The band of the wag of CH2 bonded to two C (mixed with the C-C stretch of CH2 bonded to two C; C-C stretch of CH bonded to two C and Ru; the lower in wavenumber of 2 such; one mode per cell) at the reacting site after the step Ru(chd)(CO)3 → Ru(chd)(CO)2* + CO (chd = 1,3-cyclohexadiene) on β-Si3N4(0001) with surface densities of 6.0 nm⁻² for NH2 and 6.0 nm⁻² for NH (A_cell = 1.5 nm²) was studied in rev-vdW-DF2 (remark: not checked against measurements; the product may have lower forms), where its infrared intensity (per cell, field normal to the surface) equals 0.7 km/mol.

The band of the Hf-O stretch of O bonded to Hf and two Ru (one mode per cell) at the reacting site after the step HfCl4 → HfCl3* + Cl* on (2×2)-O/Ru(0001), 0.25 ML in hcp hollow sites (A_cell = 1.0 nm²) was studied in rev-vdW-DF2 (remark: not checked against measurements; the product may have lower forms), where its infrared intensity (per cell, field normal to the surface) equals 7.1 km/mol.

Within PBEsol, the band of the Si-O stretch of OH bonded to Si (mixed with the Si-O stretch of O bonded to Ru and Si; the higher in wavenumber of 2 such; one mode per cell) at the reacting site before the step O-H* + O-Ru(EtCp)* → (O)2Ru* + EtCpH (earlier: Ru(EtCp)(dmpd) binds at O-H and loses dmpd as Hdmpd; dmpd = 2,4-dimethylpentadienyl) on amorphous SiO2 with 4.1 OH per nm² (1.5 nm² cell) (remark: not checked against measurements; one small patch, and a learned potential made the glass) is found to have an infrared intensity (per cell, field normal to the surface) of 110 km/mol.

Within rev-vdW-DF2, the band of the antisymmetric C-H stretch of CH3 bonded to N (the higher in wavenumber of 2 such; 2 modes per cell) at the reacting site after the step SiMe3(NMe2) → SiMe3* + NMe2* on bare Si(100), with buckled dimers (p(2×2)) (1.2 nm² cell) (remark: not checked against measurements; the product may have lower forms) is found to have an infrared intensity (per cell, field normal to the surface) of 9.8 km/mol.